Calculated properties

Calculations on CuGa3As2Se2 in P-4m2 with HSE06 yield a formation energy of -0.54 eV per atom. With TM, we obtain for BaRhInSn in R3m (remark: doubtful: it includes the strain energy of another functional's geometry) a formation energy of -0.49 eV per atom. With r2SCAN, we obtain for tetragonal ordered In0.5Al0.5Si in P4/mmm a formation energy of 0.42 eV per atom. With PBEsol, we obtain for CuIrS2 in R-3m a formation energy of -0.30 eV per atom. With optB88-vdW, we obtain for tetragonal AgPd5Se in P4/mmm a formation energy of -0.08 eV per atom. Calculations on tetragonal InAuMg2 in P4/mmm with r²SCAN+rVV10 yield a formation energy of -0.34 eV per atom. With r²SCAN+D3(BJ), we obtain for tetragonal In2CuAuS4 in I-4 a formation energy of -0.56 eV per atom. Calculations on KLiCdSe2 in P3m1 with r2SCAN yield a formation energy of -1.20 eV per atom. Calculations on tetragonal GaPt2TiLa in I-4m2 with PBEsol yield a formation energy of -0.94 eV per atom. With BEEF-vdW, we obtain for tetragonal RuTa2 in I4/mmm a formation energy of -0.30 eV per atom. With PET-OMat-S (machine-learned potential), we obtain for orthorhombic Cu3NiLa2 in Pmm2 a formation energy of -0.25 eV per atom. With r2SCAN, we obtain for tetragonal CuRu2NbHf2 in P4mm a formation energy of -0.47 eV per atom. With HSE06, we obtain for hexagonal AgBa2LiAs2 in P-6m2 a formation energy of -1.04 eV per atom. Calculations on ZnSiF6 in R-3 with PBEsol yield a formation energy of -2.86 eV per atom. With HSE06, we obtain for rhombohedral Sr3Sb2O8 in R-3m a formation energy of -2.17 eV per atom. Calculations on orthorhombic PdBe2O4 in Cmmm with SevenNet-l3i5 (machine-learned potential) yield a formation energy of -1.19 eV per atom. With rSCAN, we obtain for Ti4AlC2S in P-6m2 a formation energy of -1.15 eV per atom. Calculations on tetragonal PbMg2SiP4 in I-4 with r2SCAN yield a formation energy of -0.37 eV per atom. With RPA@r²SCAN, we obtain for wurtzite gallium phosphide in P63mc a formation energy of -0.52 eV per atom. In the lab, GaP (sphalerite, F-43m) shows a formation enthalpy of -24.8 kcal/mol (298 K, from cell with red phosphorus, emf). With r2SCAN, we obtain for Cu2HgSnSeTe3 in Cm a formation energy of -0.22 eV per atom. Calculations on xenotime-type scandium phosphate with PBEsol yield a formation energy of -3.00 eV per atom. With MS1, we obtain for Ti2MoNi in P4/mmm a formation energy of -0.28 eV per atom. With PBEsol, we obtain for cubic Au5Lu in F-43m a formation energy of -0.40 eV per atom. Calculations on LiCu3O2 in P2 with optB88-vdW (remark: doubtful: it includes the strain energy of another functional's geometry) yield a formation energy of -0.92 eV per atom.